{"formula": "interstitial C near the interface of SiO2 on 4H-SiC(1-100)", "case": "1.0 Å into the amorphous SiO2 from interface 1, bonded to 1 C + 1 O at charge +2, bonded to 1 O at charge -2", "xc": "HSE06 hybrid DFT", "remark": "one site in one model; its rebonding leaves an atom further out short of a bond; this method missed its lab check", "A_iso(C-13) at the site of maximum spin density, q = +1 [MHz]": 107.7}
{"formula": "H-covered 3C-SiC(001)-2×1", "case": "reaction NH2(g) + H* → NH3(g) (abstraction by a radical) at a surface Si atom, 1.52 nm² cell", "xc": "transition-state theory on HSE06-D3(BJ)//r2SCAN+rVV10", "remark": "r2SCAN+rVV10 missed its lab check on barriers; a higher saddle may lie on the way; an electron probably moves on adsorption; its electronic state is in doubt; other bonds change too; the surface has already gained unpaired spins", "common logarithm of the rate constant in s⁻¹ for the adsorbed reactant to cross the barrier at 1100 °C": 9.7, "common logarithm of the rate constant in s⁻¹ for the adsorbed reactant to cross the barrier at 1350 °C": 10.7, "common logarithm of the rate constant in s⁻¹ for the adsorbed reactant to cross the barrier at 1600 °C": 11.5}
{"formula": "fluorinated m-HfO2(001) with 7.6 bridging F/nm²", "case": "C atom (bonded to 3 H and Si; one of 3 alike) of intact adsorbed SiMe3Cl, surface concentration Γ = 0.95 nm⁻²", "xc": "HSE06 ΔSCF on r2SCAN+rVV10 geometries", "remark": "its lab check passed, but had no case like this; one of several forms of this termination; the surface is metastable, as it has a lower form; at best metastable, as a reacted form is lower", "EB(C 1s) (adsorbate-free surface E_vac = 0, calibrated to one experimental line) [eV]": 290.01}
{"formula": "polar orthorhombic (Pca21) ZrO2 with La on 6.25% of the cation sites and Ta on 6.25% of the cation sites", "case": "clamped to the polar phase's (001) plane at +2% biaxial strain, in its own lowest orientation, one quasi-random Zr28La2Ta2O64 cell", "xc": "HSE06 on r2SCAN+rVV10 geometries", "remark": "not checked against measurements", "energy of the highest filled state with respect to the polar Pca2_1 film's, with the anions as the alignment reference [eV]": 0.00, "conduction-band offset relative to the polar Pca21 film (anion-aligned) [eV]": 0.00}
{"formula": "MoC", "sg": "P-6m2", "case": "Ni on Mo's site", "xc": "r2SCAN meta-GGA", "net Bader charge of nickel [e]": 0.46, "Ni magnetic moment [μB]": 0, "V_rel [Å^3]": -2.4, "shortest Ni-C interatomic distance [Å]": 2.23, "shortest Ni-Mo interatomic distance [Å]": 2.77}
{"formula": "normal spinel MgAl2O4", "case": "Pd_Al center", "xc": "r2SCAN meta-GGA", "remark": "the spin is unsure", "Pd site-projected magnetic moment inside the PAW augmentation sphere, defect charge -1 [μB]": 1.31, "Pd site-projected magnetic moment inside the PAW augmentation sphere, defect charge -2 [μB]": 0.76}
{"formula": "[Ti(C6H6O7)(OH)(H2O)2]⁺ in aqueous solution", "case": "distorted octahedral, singlet, ligand bound by 1 alcohol O and 2 carboxyl O, protonated at carboxyl O ×2; ligand, in any protonation state: citrate", "xc": "ωB97M-V/SMD//B3LYP-D4 with no outer waters", "IAO net charge q(Ti) [e]": 1.52, "net IAO charge of the citrate ligand [e]": -0.71, "net IAO charge on coordinated hydroxide [e]": -0.26, "IAO group charge averaged over the water ligands [e]": 0.22, "intrinsic atomic orbital (IAO) charge of the most positive hydrogen [e]": 0.456}
{"formula": "hexagonal Ti", "sg": "P6_3/mmc", "case": "freestanding 0.45-nm-thick (10-11)-oriented thin film, 4 atomic layers, Ti termination top and bottom, bulk-truncated d12 = 0.37 Å", "xc": "RPBE on rescaled r2SCAN geometries", "density of states at the Fermi level [states/(eV atom)]": 0.194}
{"formula": "W(110), with half a layer of O in threefold hollows (2×1)", "case": "Cl atom (bonded to 3 W of the surface) of the adsorbed product of the step TiCl4 → TiCl3* + Cl*, coverage 0.88 per nm²", "xc": "r2SCAN on r2SCAN+rVV10 geometries", "remark": "the product may have lower forms", "Bader effective charge of chlorine in the ground state [e]": -0.55, "Bader charge on core-ionised Cl, counting the hole's positive charge [e]": -0.04, "adsorbate Bader electron gain in the core-hole state (overstates charge transfer)": 0.55}
{"formula": "β-Si3N4(0001) with NH2 and NH coverages of 6.0 and 6.0 nm⁻²", "case": "etch step (*N)2(*NH)Si(OCH3) + HCl(g) → (*N)2(*NH)SiCl + CH3OH(g) (HCl replacing OCH3), simulation cell of 1.50 nm²", "xc": "HSE06-D3(BJ)//r2SCAN+rVV10", "remark": "r2SCAN+rVV10 missed its lab check on barriers; a higher saddle may lie on the way; a proton is already shared or passed in the adsorbed state; the saddle may be that of another motion", "activation energy from the adsorbed state [eV]": 2.41}
{"formula": "TaC", "sg": "Fm-3m", "case": "free-standing 0.47 nm thick (110) film, 3 atomic layers, 300 K, current along [1-10]", "xc": "RPBE on rescaled r2SCAN geometries", "remark": "not checked against measurements", "ballistic conductance per unit width for a Fermi level shift of -0.2 eV [G₀/nm]": 6.44, "ballistic conductance per unit width for a Fermi level shift of -0.1 eV [G₀/nm]": 6.39, "ballistic conductance per unit width for a Fermi level shift of +0.1 eV [G₀/nm]": 5.55, "ballistic conductance per unit width for a Fermi level shift of +0.2 eV [G₀/nm]": 5.64}
{"formula": "Mo(110), with half a layer of O in threefold hollows (2×1)", "case": "C atom (in C11H19O2; bonded to 3 H and C; one of 6 alike) of reacted 2,2,6,6-tetramethyl-3,5-heptanedione (enol) (split into C11H19O2 (on Mo) and H (on O)), coverage 0.55 per nm²", "xc": "r2SCAN ΔSCF on r2SCAN+rVV10 geometries", "remark": "not checked against measurements; other products may be lower", "core-level C 1s binding-energy shift (relative to C bonded to 3 H and C in gaseous Hthd, a mean over 6 such atoms, after adding the adsorbate-free surface's work function) [eV]": -0.42, "initial-state part of the C 1s shift (relative to C bonded to 3 H and C in gaseous Hthd, a mean over 6 such atoms, after adding the adsorbate-free surface's work function) [eV]": 1.14, "final-state (screening) part of the C 1s shift (relative to C bonded to 3 H and C in gaseous Hthd, a mean over 6 such atoms, after adding the adsorbate-free surface's work function) [eV]": -1.56}
{"formula": "amorphous In-Zn oxide (In:Zn = 1:3)", "case": "O atom (bonded to 3 In; to 3 In and 1 Zn without the defect; 3.76 Å from the defect) at an O vacancy holding two H (charge +2; as one H on metal and a hydroxyl; the missing O was bonded to 1 In and 3 Zn; nearest metals In at 1.9 Å, Zn at 2.2 Å, Zn at 2.2 Å, Zn at 2.3 Å and In at 3.3 Å)", "xc": "r2SCAN meta-GGA", "remark": "such values missed their lab check; a learned potential made the glass", "C_Q(¹⁷O) [MHz]": 5.83, "EFG tensor asymmetry": 0.75}
{"formula": "amorphous oxide with a metal composition of In:Ga:Zn = 4:2:3", "case": "metal atom (of those within 4 Å) whose 1s level changes most at an O vacancy (charge +2)", "xc": "HSE06 ΔSCF on r2SCAN geometries", "remark": "not checked against measurements; a learned potential made the glass; without the cell's charged background, about 0.2 eV higher per unit of positive charge; some sites include a lasting rearrangement of the glass", "site-averaged In 3d CLS (11 In sites, site BE minus mean In BE in the defect-free film) [eV]": 0.55, "minimum In 3d core-level binding-energy shift over 11 In sites (relative to the In mean in the defect-free film) [eV]": -0.07, "highest In 3d core-level shift among 11 In sites, relative to the mean In 3d binding energy of the defect-free film [eV]": 0.78, "In 3d BE shift vs. the defect-free film's In mean (average of the 4 sites with 4 O as bonded neighbors) [eV]": 0.72, "In 3d BE shift vs. the defect-free film's In mean (average of the 7 sites with 5 O as bonded neighbors) [eV]": 0.45}
{"formula": "NbSi2", "sg": "P6222", "case": "Pd on Nb's site, rich limits set by the pure elements or spontaneous vacancies, ignoring other compounds", "xc": "optB86b-vdW on r2SCAN geometries", "remark": "not checked against measurements", "heat of solution of bulk palladium at the Nb-rich limit [eV]": 1.83, "heat of solution of bulk palladium at the Si-rich limit [eV]": 0.24}
{"formula": "reaction Cu(hfac)(vtms)* → Cu(vtms)* + hfac* on Al-terminated θ-CuAl2(001) precovered with 5.5 C2H5 per nm²", "case": "1.83 nm² cell, hfac: hexafluoroacetylacetonate, vtms: vinyltrimethylsilane, SiC5H12", "xc": "harmonic transition-state theory on optB88-vdW//rev-vdW-DF2", "remark": "the same calculation in rev-vdW-DF2 missed its lab check on clean surfaces' barriers; the surface itself rearranges; it may split as it lands; the layer rearranges into a higher form than its reference, and a lower one may exist; no saddle was found on the path; may be too fast, as any rise to the separated fragments isn't counted", "log10 k_fwd (s⁻¹) at 200 °C": -0.9, "log10 k_fwd (s⁻¹) at 300 °C": 1.2, "log10 k_fwd (s⁻¹) at 400 °C": 2.8}